PaLiP$_2$ (space group P2$_1$/c) / r²SCAN+rVV10 / lowest optical vibration at Γ: 77 cm⁻¹ / highest vibration at Γ, with the longitudinal shift: 500 cm⁻¹
tetragonal InAgS$_2$, temperature: 600, doping: 18 / a constant relaxation time in r²SCAN / Seebeck coefficient with 10¹⁸ electrons per cm³ at 600 K from the bands alone: -339 μV/K / Seebeck coefficient with 10¹⁸ holes per cm³ at 600 K from the bands alone: 664 μV/K
VTlO$_2$F$_2$ (space group P2$_1$) / r²SCAN / volume: 15.7 Å³/atom
PbBrCl3 (space group C2/m) / r²SCAN+rVV10 (remark: without LO-TO splitting) / highest zone-center phonon frequency: 296 cm-1